Calculated properties

[DFT-r2SCAN] Sc3CO2 (C2/c): calculated energy gap = 0.00 eV
[DD-r2SCANH with spin-orbit coupling] tetragonal Ag₂KAsO₄ (I-42m): calculated energy gap = 2.95 eV